HSE06 run on interstitial N2 in an amorphous In–Ga–Zn oxide with atomic ratio In:Ga:Zn = 2:1:2, vs. gas-phase N2, Fermi level set to the CB edge (remark: a learned potential made the glass; not checked against measurements; without dispersion) finished: standard deviation over sites beside voids of the formation energy (charge 0) = 0.50 eV
r2SCAN run on an interstitial N2 molecule in amorphous In-Ga-Zn oxide (In:Ga:Zn = 1:1:2), Fermi level at the conduction band minimum, against N2 gas (remark: a learned potential made the glass; not checked against measurements; without dispersion) finished: standard deviation over sites beside voids of the formation energy (charge 0) = 0.46 eV
HSE06 run on one excess H2O in molecular or dissociated (2 OH) form in a-InGaZnO (In/Ga/Zn = 4/2/3), Fermi level at the conduction band minimum, against water vapour (remark: a learned potential made the glass; not checked against measurements, and a related check on crystals missed; without dispersion) finished: standard deviation over sites beside voids of the formation energy (charge 0, as two hydroxyls) = 0.34 eV, standard deviation over sites beside voids of the formation energy (charge 0, as a whole molecule) = 0.21 eV
HISS run on one added water molecule (whole or as two hydroxyls) in amorphous In-Zn oxide (In:Zn = 1:3), Fermi level at the conduction band minimum, against water vapour (remark: a learned potential made the glass; not checked against measurements, and a related check on crystals missed; without dispersion) finished: standard deviation over sites beside voids of the formation energy (charge 0, as two hydroxyls) = 0.26 eV
HISS run on an interstitial H2 molecule in amorphous In-Ga-Zn oxide (In:Ga:Zn = 2:1:3), Fermi level at the conduction band minimum, against H2 gas (remark: a learned potential made the glass; not checked against measurements) finished: standard deviation over sites beside voids of the formation energy (charge 0, where H2 stays whole) = 0.15 eV
HSE06 run on one excess H2O in molecular or dissociated (2 OH) form in a-InGaZnO (In/Ga/Zn = 2/3/1), Fermi level at the conduction band minimum, against water vapour (remark: a learned potential made the glass; not checked against measurements, and a related check on crystals missed; without dispersion) finished: standard deviation over sites beside voids of the formation energy (charge 0, as two hydroxyls) = 0.43 eV, standard deviation over sites beside voids of the formation energy (charge 0, as a whole molecule) = 0.19 eV
HSE06 run on interstitial O2 in an amorphous In–Ga–Zn oxide with atomic ratio In:Ga:Zn = 2:1:1, vs. gas-phase O2, Fermi level set to the CB edge (remark: a learned potential made the glass; not checked against measurements, and a related check on crystals missed; without dispersion) finished: standard deviation over sites beside voids of the formation energy (charge 0) = 0.56 eV, standard deviation over sites beside voids of the formation energy (charge -1) = 0.31 eV, standard deviation over sites beside voids of the formation energy (charge -2) = 0.32 eV
DD-PBE0 run on interstitial O2 in amorphous Ga-Zn-O (Ga:Zn = 1:5), vs. gas-phase O2, Fermi level set to the CB edge (remark: a learned potential made the glass; not checked against measurements, and a related check on crystals missed; without dispersion) finished: standard deviation over sites beside voids of the formation energy (charge 0) = 0.33 eV, standard deviation over sites beside voids of the formation energy (charge -1) = 0.41 eV, standard deviation over sites beside voids of the formation energy (charge -2) = 0.37 eV
HSE06 run on one excess H2O in molecular or dissociated (2 OH) form in a-InGaZnO (In/Ga/Zn = 4/1/1), Fermi level at the conduction band minimum, against water vapour (remark: a learned potential made the glass; not checked against measurements, and a related check on crystals missed; without dispersion) finished: standard deviation over sites beside voids of the formation energy (charge 0, as two hydroxyls) = 0.44 eV, standard deviation over sites beside voids of the formation energy (charge 0, as a whole molecule) = 0.28 eV
DD-PBE0 run on interstitial O2 in an amorphous In–Ga–Zn oxide with atomic ratio In:Ga:Zn = 10:1:1, vs. gas-phase O2, Fermi level set to the CB edge (remark: a learned potential made the glass; not checked against measurements, and a related check on crystals missed; without dispersion) finished: standard deviation over sites beside voids of the formation energy (charge 0) = 0.43 eV, standard deviation over sites beside voids of the formation energy (charge -1) = 0.21 eV, standard deviation over sites beside voids of the formation energy (charge -2) = 0.32 eV
HSE06 run on interstitial O2 in an amorphous In–Ga–Zn oxide with atomic ratio In:Ga:Zn = 3:1:2, vs. gas-phase O2, Fermi level set to the CB edge (remark: a learned potential made the glass; not checked against measurements, and a related check on crystals missed; without dispersion) finished: standard deviation over sites beside voids of the formation energy (charge 0) = 0.68 eV, standard deviation over sites beside voids of the formation energy (charge -1) = 0.30 eV, standard deviation over sites beside voids of the formation energy (charge -2) = 0.38 eV
HISS run on N2 interstitial in amorphous InGaZnO4 with a low mass density of 4.75 g cm⁻³, vs. gas-phase N2, Fermi level set to the CB edge (remark: a learned potential made the glass; not checked against measurements; without dispersion) finished: standard deviation over sites beside voids of the formation energy (charge 0) = 0.04 eV
r2SCAN run on interstitial H2 in amorphous In-Zn-O (In:Zn = 1:2), vs. gas-phase H2, Fermi level set to the CB edge (remark: a learned potential made the glass; not checked against measurements) finished: standard deviation over sites beside voids of the formation energy (charge 0, where H2 stays whole) = 0.14 eV
DD-PBE0 run on one added water molecule (whole or as two hydroxyls) in amorphous In-Ga oxide (In:Ga = 1:2), Fermi level at the conduction band minimum, against water vapour (remark: a learned potential made the glass; not checked against measurements, and a related check on crystals missed; without dispersion) finished: standard deviation over sites beside voids of the formation energy (charge 0, as two hydroxyls) = 0.50 eV, standard deviation over sites beside voids of the formation energy (charge 0, as a whole molecule) = 0.32 eV
HSE06 run on interstitial H2 in amorphous Ga-Zn-O (Ga:Zn = 1:1), vs. gas-phase H2, Fermi level set to the CB edge (remark: a learned potential made the glass; not checked against measurements) finished: standard deviation over sites beside voids of the formation energy (charge 0, where H2 stays whole) = 0.11 eV